Relaxed structures from a DFT study of Si on Hf's site near the interface of monoclinic HfO2(001) on amorphous SiO2

They can include metastable forms and reference structures, such as a clean host or a free molecule. Learned potentials proposed many of the starting structures, and made any amorphous part.

A periodic cell (Hf49O178Si40, charge +2), relaxed in r2SCAN:
267
Lattice="11.4649 0 0 0.1224 11.5557 0 0 0 26.6217" pbc="T T T"
O 10.497 1.831 0.128
O 0.534 4.091 0.078
O 2.869 8.662 0.103
O 7.927 8.807 0.115
O 3.458 11.339 0.108
O 1.183 6.748 0.23
O 6.153 4.163 0.326
O 2.785 2.305 0.534
O 9.616 5.297 0.528
O 0.566 9.312 0.514
O 7.445 0.26 0.634
Hf 5.663 11.388 0.677
O 5.424 7 0.774
Hf 3.507 6.789 0.988
Hf 9.975 9.005 0.992
Hf 0.779 2.235 1.243
Hf 7.761 4.489 1.277
Hf 9.13 0.783 1.424
Hf 4.7 3.191 1.409
Hf 0.104 5.579 1.604
Hf 2.384 10.105 1.566
Hf 6.798 7.985 1.688
O 1.172 0.314 1.799
O 8.286 2.675 1.832
O 3.591 4.906 1.778
O 5.832 9.728 1.902
O 10.615 7.354 2.034
O 5.446 1.441 2.386
O 10.109 10.683 2.425
O 7.723 6.165 2.489
O 0.879 3.775 2.568
O 3.257 8.346 2.582
O 8.583 8.668 2.742
O 10.79 1.744 2.763
O 3.825 10.956 2.807
O 6.274 4.016 2.853
O 1.643 6.266 2.861
O 3.508 2.85 3.239
O 10.279 5.107 3.238
O 8.115 0.553 3.304
O 1.213 9.729 3.287
O 5.857 7.576 3.509
Hf 7.113 2.283 3.714
Hf 2.591 4.614 3.726
Hf 9.462 6.969 3.736
Hf 0.299 11.551 3.679
Hf 4.808 9.346 3.768
Hf 3.943 1.052 4.042
Hf 8.63 10.299 4.123
Hf 10.822 3.352 4.177
Hf 6.285 5.686 4.199
Hf 1.737 7.936 4.157
O 1.902 0.779 4.433
O 8.818 3.03 4.548
O 4.285 5.394 4.512
O 6.617 10.031 4.491
O 11.193 7.547 4.608
O 5.831 1.314 5.071
O 1.266 3.647 5.119
O 10.505 10.553 5.081
O 8.185 5.932 5.154
O 3.61 8.258 5.177
O 11.108 1.473 5.371
O 6.562 3.786 5.425
O 8.908 8.389 5.4
O 4.338 10.732 5.376
O 2.032 6.089 5.486
O 3.553 2.065 5.902
O 1.323 9.002 5.945
O 10.456 4.401 5.987
O 8.232 11.309 5.96
O 5.918 6.592 6.087
Hf 1.558 1.738 6.292
Hf 6.238 10.97 6.331
Hf 8.436 4.059 6.388
Hf 3.9 6.354 6.418
Hf 10.808 8.637 6.367
Hf 5.27 2.753 6.735
Hf 3.078 9.675 6.75
Hf 9.841 0.436 6.751
Hf 0.722 5.071 6.815
Hf 7.666 7.345 6.822
O 6.657 9.119 7.129
O 2.119 11.469 7.096
O 8.922 2.262 7.208
O 4.298 4.526 7.176
O 11.306 6.883 7.294
O 6.162 1.059 7.72
O 1.581 3.35 7.723
O 10.823 10.29 7.692
O 8.522 5.647 7.832
O 3.944 7.977 7.782
O 0.044 1.27 7.972
O 6.934 3.631 8.046
O 9.307 8.2 8.045
O 4.734 10.536 7.972
O 2.41 5.9 8.172
O 4.181 2.413 8.528
O 1.94 9.311 8.525
O 8.767 0.113 8.57
O 11.086 4.717 8.658
O 6.613 7.039 8.732
Hf 1.05 11.14 8.923
Hf 7.809 1.887 8.984
Hf 3.262 4.17 9.02
Hf 5.622 8.809 8.958
Hf 10.197 6.542 9.099
Hf 4.646 0.619 9.337
Hf 0.061 2.868 9.329
Hf 2.399 7.604 9.439
Hf 9.359 9.848 9.377
Hf 7.029 5.19 9.486
O 7.351 9.584 9.719
O 2.663 0.244 9.753
O 9.569 2.454 9.924
O 4.95 4.973 9.887
O 0.489 7.131 9.986
O 1.902 3.157 10.3
O 11.25 10.13 10.258
O 6.475 0.863 10.38
O 4.301 7.684 10.411
O 8.909 5.44 10.502
O 5.093 10.205 10.544
O 0.428 0.999 10.58
O 7.255 3.323 10.602
O 9.648 7.985 10.7
O 4.197 1.779 11.049
O 2.553 5.364 11.005
O 2.091 8.899 11.105
O 8.966 10.977 11.15
O 11.306 3.779 11.251
O 6.63 6.115 11.528
Hf 2.294 1.239 11.602
Hf 9.136 3.59 11.637
Hf 7.042 10.522 11.607
Si 1.392 4.287 11.7
Hf 4.659 5.979 11.665
Hf 0.112 8.369 11.737
Hf 10.602 0.041 11.889
Hf 5.928 2.2 12.031
Hf 3.868 9.469 11.96
Hf 8.433 6.995 12.25
O 7.537 8.73 12.248
O 3.078 11.163 12.386
O 4.864 3.992 12.582
O 2.332 3.209 12.715
O 9.638 1.709 12.842
O 10.977 9.909 12.788
O 7.271 0.645 12.915
O 1.531 7.453 12.936
O 0.765 5.093 13.038
O 10.493 7.086 13.039
O 4.109 7.697 13.05
O 7.583 3.093 13.092
O 9.534 4.857 13.12
O 5.522 10.348 13.123
O 0.743 0.709 13.17
O 4.873 1.37 13.549
Si 3.564 3.898 13.579
Si 8.237 1.72 13.7
O 3.323 5.517 13.674
Si 10.848 5.61 13.707
Si 2.799 7.059 13.82
O 8.051 6.947 14.209
Si 5.239 11.495 14.276
O 1.66 9.917 14.363
Si 0.923 11.391 14.538
O 3.709 3.273 15.014
O 4.026 10.886 15.136
O 10.888 11.126 15.147
O 8.19 1.704 15.316
O 10.967 5.388 15.314
O 2.51 7.565 15.322
O 6.241 0.115 15.421
O 9.073 9.094 15.377
Si 8.348 7.651 15.631
O 1.694 0.566 15.691
Si 1.669 8.922 15.669
O 0.11 8.697 15.983
Si 10.383 9.812 15.986
Si 6.863 1.347 16.25
O 5.899 2.667 16.345
Si 3.015 11.212 16.341
Si 4.52 3.527 16.403
O 6.968 7.836 16.415
O 4.689 5.137 16.525
O 9.244 6.731 16.628
O 2.403 9.778 16.838
Si 10.536 5.795 16.855
O 3.615 0.441 17.535
O 0.302 6.61 17.499
O 4.692 7.685 17.5
O 10.087 10.278 17.483
O 3.515 3.062 17.566
O 7.176 0.816 17.743
Si 6.186 8.306 17.734
Si 4.279 6.13 17.759
O 6.387 9.894 17.839
O 10.224 4.637 17.994
O 2.726 6.034 18.114
Si 3.153 1.738 18.405
O 1.576 1.611 18.68
Si 1.299 6.391 18.749
Si 7.028 11.087 18.731
O 5.135 5.569 19.008
O 6.702 7.679 19.149
Si 10.042 10.575 19.062
O 10.771 0.348 19.378
O 8.46 10.722 19.422
Si 10.788 4.366 19.539
O 0.721 5.18 19.65
O 1.375 7.725 19.634
O 4.03 1.792 19.742
Si 0.414 1.436 19.801
O 11.074 2.822 19.868
Si 6.168 6.373 19.943
O 10.757 9.367 19.879
O 5.905 11.347 19.861
O 7.397 5.408 20.271
Si 0.736 8.924 20.482
O 1.819 10.139 20.458
Si 4.837 0.783 20.709
O 9.813 4.841 20.754
O 1.162 1.008 21.198
O 5.386 6.731 21.331
Si 8.381 4.986 21.471
O 3.669 0.016 21.571
O 5.901 1.648 21.557
Si 2.188 11.254 21.588
O 5.231 4.13 21.959
O 0.536 8.493 22.042
O 7.793 3.586 22.116
Si 6.298 2.975 22.363
Si 5.038 5.653 22.483
O 8.365 6.175 22.614
O 1.703 10.623 23.032
O 3.57 5.796 23.1
Si 0.745 9.336 23.402
O 6.042 5.84 23.742
O 6.106 2.503 23.921
Si 7.444 6.589 23.902
O 10.778 9.797 23.988
O 7.154 8.15 24.221
O 10.13 0.696 24.354
O 11.235 2.989 24.439
O 1.739 4.648 24.39
O 8.276 10.408 24.516
O 3.564 1.458 24.613
Si 3.244 5.169 24.558
O 1.338 8.4 24.59
O 10.752 5.517 24.776
Si 9.805 10.761 24.814
Si 4.853 2.451 24.914
O 4.185 3.913 24.986
Si 0.35 4.355 25.082
Si 11.095 1.611 25.221
O 8.165 6.003 25.24
Si 7.281 9.378 25.281
O 1.136 1.078 25.687
O 3.421 6.235 25.72
O 5.953 10.172 25.729
Si 9.681 6.202 25.765
Si 2.769 1.109 25.985
O 10.134 7.711 26.029
Si 1.376 8.23 26.186
O 5.247 1.843 26.395
O 9.944 10.762 26.448

A periodic cell (Hf49O178Si40, charge -1, net moment 1 μB), relaxed in r2SCAN:
267
Lattice="11.4649 0 0 0.1224 11.5557 0 0 0 26.6217" pbc="T T T"
O 10.491 1.846 0.129
O 0.531 4.097 0.077
O 2.866 8.671 0.083
O 7.924 8.823 0.104
O 3.444 11.344 0.094
O 1.183 6.745 0.239
O 6.154 4.189 0.329
O 2.769 2.32 0.513
O 9.609 5.314 0.512
O 0.566 9.316 0.527
O 7.442 0.261 0.626
O 5.452 7.038 0.725
Hf 5.671 11.408 0.677
Hf 3.545 6.801 0.933
Hf 9.972 9.023 0.995
Hf 0.77 2.244 1.255
Hf 7.754 4.501 1.282
Hf 9.106 0.798 1.431
Hf 4.71 3.214 1.405
Hf 0.104 5.595 1.613
Hf 2.38 10.109 1.564
Hf 6.796 8.004 1.691
O 1.169 0.326 1.789
O 8.295 2.694 1.839
O 3.591 4.932 1.756
O 5.823 9.745 1.886
O 10.6 7.363 2.023
O 5.437 1.453 2.37
O 10.104 10.696 2.414
O 7.714 6.18 2.484
O 0.872 3.783 2.566
O 3.247 8.351 2.559
O 8.582 8.683 2.732
O 10.788 1.753 2.766
O 6.266 4.022 2.848
O 3.818 10.971 2.795
O 1.613 6.265 2.882
O 3.501 2.87 3.221
O 10.266 5.116 3.232
O 8.108 0.566 3.298
O 1.211 9.745 3.28
O 5.839 7.589 3.488
Hf 0.173 0.012 3.687
Hf 7.116 2.302 3.722
Hf 2.579 4.628 3.735
Hf 9.451 6.982 3.743
Hf 4.797 9.363 3.761
Hf 3.939 1.073 4.04
Hf 8.626 10.31 4.129
Hf 10.815 3.368 4.193
Hf 6.273 5.701 4.2
Hf 1.728 7.947 4.157
O 1.9 0.8 4.417
O 4.274 5.401 4.499
O 6.608 10.05 4.466
O 8.814 3.036 4.553
O 11.182 7.552 4.601
O 5.83 1.333 5.057
O 1.265 3.665 5.114
O 8.176 5.947 5.146
O 10.502 10.573 5.069
O 3.6 8.279 5.153
O 11.112 1.488 5.369
O 6.556 3.807 5.413
O 8.901 8.407 5.38
O 4.331 10.754 5.354
O 2.029 6.107 5.492
O 3.556 2.081 5.89
O 1.308 9.011 5.923
O 8.225 11.321 5.947
O 10.452 4.414 5.985
O 5.899 6.611 6.046
Hf 1.558 1.756 6.301
Hf 6.226 10.983 6.326
Hf 8.422 4.065 6.413
Hf 3.891 6.363 6.429
Hf 10.794 8.635 6.38
Hf 5.28 2.771 6.749
Hf 3.059 9.689 6.738
Hf 9.834 0.443 6.766
Hf 0.706 5.094 6.849
Hf 7.644 7.355 6.83
O 6.64 9.136 7.087
O 2.114 11.487 7.075
O 8.942 2.272 7.206
O 4.299 4.537 7.167
O 11.294 6.9 7.302
O 6.16 1.062 7.706
O 1.579 3.356 7.716
O 3.913 7.997 7.748
O 10.819 10.29 7.679
O 8.54 5.65 7.822
O 4.72 10.55 7.945
O 0.045 1.272 7.971
O 6.95 3.633 8.032
O 9.273 8.217 8.023
O 2.407 5.901 8.174
O 4.183 2.422 8.521
O 1.919 9.329 8.487
O 8.764 0.117 8.561
O 6.536 7.046 8.637
O 11.077 4.715 8.659
Hf 5.612 8.815 8.935
Hf 1.043 11.146 8.928
Hf 7.813 1.909 8.996
Hf 3.279 4.188 9.034
Hf 10.121 6.543 9.14
Hf 4.65 0.619 9.332
Hf 0.065 2.876 9.335
Hf 2.365 7.639 9.436
Hf 9.348 9.84 9.389
Hf 7.1 5.256 9.543
O 2.664 0.245 9.735
O 7.336 9.577 9.702
O 9.577 2.448 9.917
O 4.955 4.987 9.877
O 0.481 7.126 9.997
O 11.245 10.15 10.245
O 1.925 3.156 10.291
O 6.479 0.867 10.36
O 4.311 7.7 10.375
O 5.081 10.219 10.527
O 0.438 0.994 10.59
O 7.248 3.311 10.603
O 9.03 5.366 10.616
O 9.663 8.024 10.706
O 4.201 1.767 11.039
O 2.562 5.354 11.028
O 2.095 8.869 11.085
O 8.955 10.97 11.148
O 11.334 3.735 11.256
O 6.64 6.139 11.508
Hf 2.298 1.227 11.601
Hf 4.648 5.993 11.629
Hf 7.032 10.484 11.607
Hf 9.161 3.572 11.662
Si 1.405 4.261 11.714
Hf 0.153 8.308 11.777
Hf 3.843 9.461 11.93
Hf 10.729 11.549 11.883
Hf 5.941 2.197 12.004
Hf 8.412 7.049 12.236
O 7.534 8.759 12.307
O 3.027 11.143 12.372
O 4.883 4.005 12.578
O 2.369 3.181 12.713
O 10.991 9.87 12.792
O 7.238 0.617 12.916
O 9.625 1.628 12.854
O 10.457 6.951 12.961
O 4.077 7.685 13.01
O 7.562 3.06 13.111
O 0.812 5.034 13.06
O 1.454 7.489 13.118
O 5.477 10.349 13.117
O 0.718 0.716 13.197
O 9.635 4.618 13.265
O 4.856 1.394 13.545
Si 3.584 3.907 13.567
Si 8.223 1.683 13.684
O 3.324 5.516 13.711
Si 10.882 5.528 13.705
Si 2.784 7.063 13.836
O 8.084 6.845 14.209
Si 5.213 11.51 14.242
O 1.673 9.944 14.398
Si 0.904 11.395 14.551
O 3.723 3.281 15.014
O 4 10.936 15.135
O 10.88 11.087 15.178
O 8.187 1.667 15.311
O 11.044 5.423 15.339
O 6.206 0.11 15.417
O 2.627 7.603 15.365
O 9.109 9.011 15.367
Si 8.365 7.566 15.6
O 1.652 0.584 15.728
Si 1.715 8.919 15.669
O 0.158 8.66 15.996
Si 10.405 9.744 15.975
Si 6.857 1.329 16.227
Si 2.992 11.232 16.336
O 5.912 2.665 16.363
Si 4.537 3.531 16.387
O 6.988 7.8 16.4
O 4.708 5.142 16.527
O 9.24 6.688 16.67
Si 10.556 5.788 16.855
O 2.408 9.796 16.861
O 3.6 0.451 17.544
O 4.718 7.682 17.527
O 10.078 10.193 17.484
O 3.536 3.082 17.568
O 0.287 6.613 17.562
O 7.182 0.802 17.728
Si 6.229 8.277 17.719
Si 4.289 6.13 17.755
O 6.433 9.864 17.847
O 10.26 4.604 17.997
O 2.737 6.035 18.129
Si 3.166 1.758 18.397
O 1.588 1.667 18.693
Si 7.053 11.078 18.717
Si 1.309 6.37 18.774
O 5.138 5.554 19.007
Si 10.063 10.55 19.042
O 6.741 7.645 19.141
O 10.812 0.323 19.325
O 8.487 10.737 19.426
Si 10.801 4.345 19.541
O 4.047 1.798 19.737
O 0.749 5.138 19.667
O 1.389 7.688 19.687
Si 0.424 1.427 19.791
O 5.922 11.341 19.847
O 11.054 2.795 19.895
Si 6.184 6.35 19.931
O 10.777 9.362 19.896
O 7.4 5.367 20.261
Si 0.751 8.908 20.501
O 1.845 10.115 20.463
Si 4.857 0.782 20.692
O 9.822 4.838 20.752
O 1.168 0.982 21.185
O 5.404 6.72 21.317
O 5.926 1.647 21.535
Si 8.388 4.98 21.47
O 3.687 0.013 21.554
Si 2.207 11.239 21.586
O 5.249 4.124 21.948
O 7.806 3.581 22.129
O 0.543 8.495 22.06
Si 6.307 2.967 22.367
Si 5.045 5.647 22.475
O 8.359 6.191 22.585
O 1.729 10.615 23.029
O 3.57 5.784 23.067
Si 0.746 9.346 23.42
O 6.052 5.847 23.725
O 6.096 2.477 23.909
Si 7.448 6.611 23.891
O 10.779 9.841 23.96
O 7.15 8.168 24.205
O 10.11 0.721 24.354
O 11.228 3.002 24.441
O 1.745 4.641 24.379
Si 3.248 5.179 24.547
O 8.277 10.416 24.505
O 3.541 1.463 24.596
O 1.317 8.405 24.604
O 10.766 5.533 24.77
Si 9.8 10.779 24.82
Si 4.837 2.446 24.909
O 4.198 3.918 24.939
Si 0.357 4.366 25.087
Si 11.085 1.625 25.228
O 8.187 6.019 25.205
Si 7.272 9.397 25.283
O 1.124 1.073 25.662
O 3.449 6.258 25.673
O 5.939 10.186 25.707
Si 9.693 6.224 25.761
Si 2.756 1.116 25.981
O 10.139 7.734 26.012
Si 1.364 8.226 26.207
O 5.229 1.85 26.382
O 9.962 10.771 26.437

A periodic cell (Hf49O178Si40, charge -2), relaxed in r2SCAN:
267
Lattice="11.4649 0 0 0.1224 11.5557 0 0 0 26.6217" pbc="T T T"
O 0.52 4.078 0.044
O 10.495 1.824 0.098
O 2.867 8.644 0.083
O 7.926 8.828 0.106
O 3.452 11.319 0.078
O 1.158 6.725 0.175
O 6.168 4.17 0.3
O 2.768 2.295 0.498
O 9.623 5.296 0.505
O 0.574 9.303 0.512
O 7.446 0.242 0.623
Hf 5.667 11.402 0.723
O 5.439 7.017 0.756
Hf 3.529 6.781 0.96
Hf 9.983 9.009 0.984
Hf 0.776 2.225 1.228
Hf 7.766 4.48 1.26
Hf 9.117 0.778 1.414
Hf 4.74 3.196 1.401
Hf 0.125 5.58 1.583
Hf 2.404 10.097 1.557
O 3.611 4.89 1.722
Hf 6.816 7.972 1.692
O 1.187 0.307 1.761
O 8.317 2.675 1.805
O 5.863 9.72 1.887
O 10.617 7.344 1.985
O 5.477 1.433 2.358
O 10.13 10.677 2.39
O 0.909 3.771 2.525
O 7.745 6.156 2.467
O 3.294 8.351 2.556
O 10.812 1.737 2.737
O 8.611 8.661 2.72
O 6.296 4.003 2.823
O 1.688 6.276 2.78
O 3.872 10.965 2.753
O 3.556 2.856 3.219
O 10.324 5.109 3.221
O 8.145 0.55 3.284
O 1.255 9.738 3.271
O 5.891 7.577 3.5
Hf 0.209 0.002 3.671
Hf 7.147 2.287 3.712
Hf 2.615 4.619 3.695
Hf 9.49 6.968 3.729
Hf 4.84 9.35 3.76
Hf 3.975 1.052 4.039
Hf 1.775 7.927 4.14
Hf 8.668 10.291 4.119
Hf 10.856 3.345 4.167
Hf 6.324 5.678 4.2
O 1.938 0.79 4.379
O 6.655 10.031 4.45
O 8.854 3.023 4.506
O 4.324 5.387 4.452
O 11.229 7.555 4.545
O 5.874 1.31 5.037
O 10.554 10.548 5.045
O 1.309 3.637 5.058
O 8.236 5.924 5.121
O 3.652 8.251 5.151
O 11.151 1.463 5.338
O 4.377 10.732 5.335
O 6.609 3.781 5.388
O 2.062 6.072 5.372
O 8.956 8.385 5.368
O 3.598 2.037 5.887
O 1.364 8.948 5.923
O 8.281 11.291 5.928
O 10.495 4.35 5.965
O 5.96 6.576 6.053
Hf 1.592 1.733 6.293
Hf 6.277 10.957 6.316
Hf 8.481 4.027 6.384
Hf 3.92 6.345 6.384
Hf 10.848 8.605 6.364
Hf 5.314 2.749 6.745
Hf 9.895 0.412 6.753
Hf 0.78 5.055 6.787
Hf 7.708 7.327 6.824
Hf 3.109 9.652 6.764
O 2.136 11.444 7.017
O 8.96 2.216 7.148
O 4.358 4.528 7.12
O 6.728 9.117 7.077
O 11.289 6.828 7.209
O 1.636 3.348 7.63
O 6.214 1.025 7.677
O 10.88 10.257 7.653
O 8.59 5.62 7.781
O 4.022 7.932 7.761
O 4.787 10.518 7.925
O 0.102 1.27 7.957
O 7.02 3.595 8.002
O 2.413 5.906 7.972
O 9.356 8.177 8.033
O 8.817 0.066 8.54
O 4.294 2.438 8.518
O 2.046 9.323 8.498
O 11.191 4.695 8.667
O 6.693 7.034 8.677
Hf 5.696 8.829 8.949
Hf 1.118 11.102 8.91
Hf 7.862 1.855 8.975
Hf 3.303 4.219 9.01
Hf 10.259 6.497 9.109
Hf 4.687 0.616 9.324
Hf 0.158 2.847 9.377
Hf 9.414 9.809 9.384
Hf 7.131 5.174 9.469
Hf 2.523 7.518 9.455
O 2.715 0.255 9.661
O 7.409 9.544 9.721
O 5.153 4.849 9.823
O 9.595 2.418 9.858
O 0.538 7.202 9.853
O 2.04 3.034 10.111
O 11.289 10.11 10.219
O 6.541 0.871 10.356
O 9.023 5.337 10.44
O 4.529 7.833 10.396
O 3.007 5.755 10.487
O 5.155 10.287 10.518
O 0.463 0.947 10.56
O 7.3 3.285 10.588
O 9.689 7.899 10.721
O 4.237 1.738 11.028
O 2.157 8.762 11.098
O 9.002 10.933 11.145
O 11.207 3.478 11.423
O 6.74 6.127 11.437
Hf 4.714 6.008 11.527
Hf 2.29 1.34 11.563
Hf 9.129 3.512 11.64
Hf 7.075 10.451 11.623
Hf 0.197 8.204 11.759
Hf 3.875 9.496 11.899
Hf 10.784 11.501 11.868
Hf 5.934 2.187 11.986
Si 0.926 4.534 12.064
Hf 8.436 7.003 12.308
O 3.025 11.179 12.276
O 7.577 8.737 12.353
O 4.854 4 12.503
O 11.065 9.801 12.739
O 9.616 1.596 12.844
O 2.307 3.123 12.758
O 7.254 0.531 12.941
O 4.077 7.679 12.983
O 7.555 2.984 13.108
O 9.273 4.869 13.106
O 10.446 6.987 13.118
O 1.425 7.368 13.114
O 5.478 10.319 13.132
O 0.714 0.701 13.181
O 4.9 1.381 13.546
Si 3.537 3.88 13.485
O 0.375 4.675 13.638
O 3.249 5.485 13.612
Si 8.223 1.613 13.682
Si 2.797 7.038 13.791
Si 10.514 5.535 13.921
Si 5.223 11.493 14.241
O 8.104 6.906 14.337
O 1.687 9.927 14.369
Si 0.915 11.381 14.521
O 3.785 3.331 14.96
O 3.995 10.95 15.138
O 10.883 11.076 15.131
O 8.186 1.638 15.314
O 2.625 7.579 15.328
O 6.195 0.091 15.442
O 10.396 5.363 15.536
O 9.044 9.12 15.456
Si 1.706 8.889 15.628
O 1.634 0.557 15.726
Si 8.279 7.691 15.704
O 0.139 8.646 15.96
Si 10.417 9.77 15.98
Si 6.848 1.325 16.224
Si 2.971 11.204 16.331
O 5.914 2.667 16.37
Si 4.534 3.533 16.358
O 6.828 7.916 16.37
O 4.699 5.138 16.583
O 2.394 9.758 16.834
O 9.081 6.958 16.957
Si 10.271 5.876 17.054
O 3.504 3.044 17.506
O 0.204 6.54 17.534
O 10.195 10.255 17.499
O 3.531 0.409 17.58
O 4.622 7.675 17.599
O 7.165 0.806 17.735
Si 6.121 8.308 17.744
Si 4.235 6.108 17.804
O 6.316 9.893 17.905
O 2.672 5.987 18.143
O 10.007 4.733 18.228
Si 3.119 1.755 18.377
O 1.54 1.712 18.703
Si 7.017 11.094 18.725
Si 1.239 6.368 18.751
O 5.087 5.558 19.074
O 6.694 7.65 19.134
Si 10.055 10.584 19.052
O 10.753 0.379 19.385
O 8.463 10.714 19.387
O 1.337 7.731 19.603
O 4.008 1.817 19.717
Si 10.722 4.401 19.674
O 0.674 5.191 19.713
Si 0.387 1.474 19.816
O 11.018 2.843 19.946
O 10.749 9.404 19.934
O 5.925 11.389 19.884
Si 6.159 6.368 19.959
O 7.403 5.414 20.302
O 1.826 10.142 20.444
Si 0.738 8.929 20.479
Si 4.822 0.822 20.689
O 9.82 4.863 20.944
O 1.149 1.012 21.195
O 5.402 6.756 21.355
O 3.66 0.039 21.548
O 5.871 1.699 21.541
Si 8.344 5.021 21.552
Si 2.183 11.261 21.577
O 5.213 4.164 21.968
O 0.574 8.479 22.034
O 7.759 3.614 22.174
Si 6.261 3.001 22.39
Si 5.013 5.684 22.505
O 8.299 6.232 22.655
O 1.704 10.623 23.012
O 3.533 5.819 23.079
Si 0.741 9.337 23.397
O 5.999 5.858 23.776
O 6.075 2.491 23.923
O 10.758 9.807 23.918
Si 7.388 6.628 23.96
O 7.091 8.183 24.244
O 10.123 0.692 24.322
O 11.241 2.973 24.409
O 1.706 4.679 24.357
O 8.267 10.41 24.495
O 3.539 1.441 24.586
Si 3.217 5.187 24.553
O 1.328 8.417 24.586
O 10.7 5.49 24.74
Si 9.799 10.755 24.796
Si 4.812 2.442 24.916
O 4.148 3.905 24.919
Si 0.327 4.353 25.061
Si 11.094 1.598 25.202
O 8.138 6.028 25.264
Si 7.256 9.42 25.307
O 1.129 1.042 25.637
O 3.449 6.245 25.69
O 5.928 10.208 25.723
Si 9.675 6.214 25.759
Si 2.758 1.088 25.971
O 10.127 7.724 25.982
Si 1.368 8.216 26.189
O 5.217 1.841 26.38
O 9.973 10.749 26.408
